1. tetragonal Ag2InAlTe4 (space group #82), Ni_In center: HSE06 trap level E_t − E_v (0/-) 0.12 eV, trap depth E_c − E_t (0/-) 1.40 eV, trap level E_t − E_v (-/2-) 1.47 eV, trap depth E_c − E_t (-/2-) 0.05 eV